HSE06 predicts that F3FeNa(100) surface [Pnma, No. 62] (8.5 Å slab) has a calculated band gap of 3.2 eV.
HSEsol predicts that Nb3Ti4 [I4/mmm, No. 139] has a calculated band gap of 0.0 eV.
HSE06 predicts that the (110) surface of CaNiIn4 [Cmcm] (12.7 Å film) has a calculated band gap of 0.0 eV.
HSE12 predicts that a sheet of HBiSe2O6 [Cmc21] (3 layers) has a calculated band gap of 3.9 eV.
HSE06 gives Ge3O8Zn2(100) surface [C2/m, No. 12] (14.4 Å slab) a calculated band gap of 4.4 eV.
r2SCAN gives Ag2Al2Co [Fmmm, No. 69] a calculated band gap of 0.0 eV.
SCAN gives Cs2AgAs [Cmcm] a calculated band gap of 1.3 eV.
HSE06 predicts that the (110) surface of RhCo2Ni [P4mm] (5.4 Å film) has a calculated band gap of 0.0 eV.
r2SCAN+SOC gives Br6Cs2Ta [P-3m1, No. 164] a calculated band gap of 0.0 eV.
r2SCAN predicts that ordered Mg0.5Zn0.5CN2 [P2/m, No. 10] has a calculated band gap of 2.5 eV.
HSE06 predicts that Ag8Au [I4/mmm, No. 139] has a calculated band gap of 0.0 eV.
r2SCAN gives CoNi2V3(101) surface [P4/mmm, No. 123] (9.8 Å slab) a calculated band gap of 0.0 eV.